DFT results

| compound | symmetry | system | method | remark | result |
|---|---|---|---|---|---|
| RbYO2 | R-3m, rhombohedral | - | LDA | doubtful | orientationally averaged effective hole mass (harmonic average) 0.983 m₀ |
| Mg2HgSSe2 | Cmc2_1, orthorhombic | on the lattice of Cd2HgSSe2 | r²SCAN | - | orientationally averaged effective hole mass (harmonic average) 0.500 m₀ |
| Cu3VS3Te | R3m | - | r²SCAN | - | orientationally averaged effective hole mass (harmonic average) 0.591 m₀; modulus of rigidity (Hill average) 26.44 GPa; VRH-averaged elastic modulus E 66.00 GPa; single-crystal elastic constant C11 74.82 GPa; single-crystal elastic constant C12 23.38 GPa |
| ordered Zr0.5Ti0.5O2 | Pmmm, orthorhombic | +1.2% uniaxial strain along [010] | PBEsol | - | orientationally averaged effective hole mass (harmonic average) 2.409 m₀; strain energy 1.788 meV per atom; axial stress under uniaxial loading (tensile positive) 4.453 GPa |
| NaAs3O4I2 | Amm2, orthorhombic | - | TASK | - | orientationally averaged effective hole mass (harmonic average) 0.568 m₀ |
| BiAt3 | R-3, rhombohedral | - | r2SCAN+D3(BJ) | - | orientationally averaged effective hole mass (harmonic average) 0.899 m₀; modulus of rigidity (Hill average) 6.64 GPa; VRH-averaged elastic modulus E 16.76 GPa; single-crystal elastic constant C11 23.91 GPa; single-crystal elastic constant C12 7.48 GPa |
| SiO2 | Ama2 | - | r²SCAN | - | orientationally averaged effective hole mass (harmonic average) 4.202 m₀; median optical excitation energy 14.27 eV |
| TiSnPtS6 | P3m1, trigonal | - | r2SCAN+rVV10 | - | orientationally averaged effective hole mass (harmonic average) 1.407 m₀ |
| CsPbCO3H | P-6m2, hexagonal | at 3 GPa | GLLB-SC | - | orientationally averaged effective hole mass (harmonic average) 0.257 m₀ |
| ZrS2O6 | P-3m1, trigonal | - | r2SCAN+D3(BJ) | - | orientationally averaged effective hole mass (harmonic average) 1.724 m₀ |
| cubic KMnCl3 | - | -3% biaxial strain in the (111) plane | HSE06 | doubtful | orientationally averaged effective hole mass (harmonic average) 0.953 m₀ |
| NiN4H6O4 | C2/m, monoclinic | at 6 GPa | LDA | doubtful | orientationally averaged effective hole mass (harmonic average) 7.000 m₀ |